Computed values

Calculations on Fe_Cu at the ISF on the (111) plane in Cu (Fm-3m) with r²SCAN (remark: this method missed its lab check; an electronic state is unsure) yield a Δγ per 1% of sites (dilute random solution estimate) of 1.6 mJ/m².
Calculations on Be on Rh's site at the intrinsic stacking fault on (111) in Rh (Fm-3m) with r²SCAN (remark: this method missed its lab check) yield a Δγ per 1% of sites (dilute random solution estimate) of -13.0 mJ/m².
With r²SCAN, we obtain for Mg replacing Zr at the I2 fault, (0001) plane, in Zr (P63/mmc) (remark: this method missed its lab check) a Δγ per 1% of sites (dilute random solution estimate) of -6.6 mJ/m².
With r2SCAN (VASP), we obtain for substitutional Ir solute on the Al site at a coherent (111) twin boundary in Al (Fm-3m) (remark: this method missed its lab check) a Δγ per 1% of sites (dilute random solution estimate) of 7.4 mJ/m².
Calculations on Te replacing Ru at the I2 fault, (0001) plane, in Ru (P63/mmc) with r²SCAN (remark: this method missed its lab check; the reference site may not be converged) yield a Δγ per 1% of sites (dilute random solution estimate) of -52.8 mJ/m².
With r²SCAN, we obtain for substitutional Pt solute on the Ir site at a coherent (111) twin boundary in Ir (Fm-3m) (remark: this method missed its lab check) a Δγ per 1% of sites (dilute random solution estimate) of 1.1 mJ/m².